First-principles data

a single Cu adatom on one layer of pseudomorphic Ni on Cu(100) by DFT (PBEsol) (remark: the added element's arrangement is assumed) → ΔE for adatom–surface atom exchange 0.003 eV
Rh adatom on a pseudomorphic monolayer of Cu on Rh(111) by DFT (PBEsol) (remark: the added element's arrangement is assumed) → ΔE for adatom–surface atom exchange -1.223 eV
lone Ru adatom on the Ge-alloyed Co(0001) surface, with Ge in 25% of top-layer sites by RPBE (remark: functionals disagree on its spin; the added element's arrangement is assumed) → ΔE for adatom–surface atom exchange -1.474 eV
a single Co adatom on one layer of pseudomorphic Cu on Mo(110) by r2SCAN+rVV10 (remark: the adatom is metastable, as it's lower once it enters or rearranges the surface; it's partly embedded in the top layer; the added element's arrangement is assumed) → ΔE for adatom–surface atom exchange -0.301 eV
one Mo atom adsorbed on two Ag monolayers grown pseudomorphically on W(110) by r2SCAN+rVV10 (remark: a lower site may have been missed; the added element's arrangement is assumed) → ΔE for adatom–surface atom exchange -0.521 eV
a single Ir adatom on Ta(100) by r2SCAN+rVV10 → ΔE for adatom–surface atom exchange 1.293 eV